DFT results

## diamond cubic Si (Fd-3m), pair made of a substitutional B dopant and a substitutional Te dopant (B_Si–Te_Si), charge 0, Cs but nearly C3v symmetry, local vibrational mode: the 2nd highest of 2
PBEsol at r2SCAN's lattice results
ω_harm (64-site cell, 1 k-point): 615 1/cm